Calculated properties

Task: estimate the HSE06 result for the (11-20) surface of Li2MgZnN2 [R3m] (3.5 Å film).
Answer: ionization energy 3.69 eV

Q: What does HISS give for a neutral vacancy on the yttrium sublattice (V$_{\mathrm{Y}}$) (site 1 of 2) in orthorhombic LaY$_{3}$Te$_{4}$ [Cmmm] (cell size N$_{atoms}$ = 48)?
A: The density of states within about 0.4 eV of the Fermi level is 0.491 states/eV per atom.